PBEsol on HSE06 geometries predicts that a Zn-site vacancy in wurtzite zinc oxide (charge 0, spin 1, about Cs symmetry, nucleus: Zn with 4 O at 1.93 to 2.01 Å, 2.01 Å from the atom with the most spin, mean of 2 alike) has a quadrupole coupling eQVzz/h of ⁶⁷Zn of 8.57 MHz and a net spin on the atom (in its Voronoi cell) of 0.018 electrons.